Crystal & System & Method & Remark & lg A at 25 °C (prefactor A in s⁻¹, incl. ZPVE contribution) & log10 of the reaction rate constant k in s⁻¹ at 400 °C, starting from the molecular precursor state beside the bond & Common logarithm of the rate per bond in s⁻¹ at sorption equilibrium with 1 bar of gas at 400 °C & lg A at 400 °C (prefactor A in s⁻¹, incl. ZPVE contribution) & log10 of the reaction rate constant k in s⁻¹ at 900 °C, starting from the molecular precursor state beside the bond & Common logarithm of the rate per bond in s⁻¹ at sorption equilibrium with 1 bar of gas at 900 °C \\
\hline
borophosphosilicate glass with three B and two P to 14 Si (modelled as Si28B6P4O75) & reaction Si-O + HBr → Si-Br + H-O of one molecule with one Si-O bond, at one 1.61 Å bond picked as typical, with the attacked Si bonded to 4 O, and the leaving O to 2 Si at an angle of 150° to the bond & transition-state theory on r2SCAN+rVV10 & not checked against measurements; the glass is a bond-switching model; rough, as the saddle's unstable mode wasn't resolved; no tunnelling or back reaction & 10.7 & -4.6 & -9.1 & 11.2 & 2.3 & -3.2 \\